DFT results

Compound & Space group & Theory & Inversion energy by r2SCAN (negative if inverted) [eV] \\
\hline
BiInTe & Pnma & r2SCAN with spin-orbit coupling & 0.57 \\
Cd2OTe & I-42d & r2SCAN with spin-orbit coupling & 0.12 \\